DFT results

slab model of the orthorhombic Pca21 ZrO2 (111) surface (free-standing, 5 cation layers), polar axis [001], positive face: F⁻ added, negative face: O → F, 1 each per 46 Å²
functional: r²SCAN+rVV10
remark: not checked against measurements
⟨M–F⟩ bond length of 2-coordinated F at the negative polar (P⁻) termination: 2.19 Å
average partial charge (Bader) of F with cation coordination number 2 at the negative polar surface: -0.79 e
⟨M–O⟩ bond length of 2-coordinated O at the negative polar (P⁻) termination: 2.00 Å
average partial charge (Bader) of O with cation coordination number 2 at the negative polar surface: -1.27 e
⟨M–O⟩ bond length of 3-coordinated O at the negative polar (P⁻) termination: 2.16 Å
average partial charge (Bader) of O with cation coordination number 3 at the negative polar surface: -1.33 e